V_O defect in the vicinity of the interface between Al₂O₃ and the As-terminated (001) surface of GaAs, 4.7 Å into the amorphous Al2O3 from interface 1, the upper As-terminated (001) face of GaAs against Al2O3, at a site bonded to 2 Al / HISS (remark: one site in one model; one charge is only metastable; the same calculation in HSE06 missed its lab check) / (+1/0) charge transition level above the VBM of GaAs: -0.78 eV